formula & symmetry & functional & remark & electrons' distance to the next band at their edge [eV] & hole mass in the heaviest direction [mₑ] & electrons' least distance to the next band, among the states near their edge [eV] \\
\hline
NaBiF6 & R-3 & r²SCAN+rVV10 & or more & 5.00 & 50 & 5.00 \\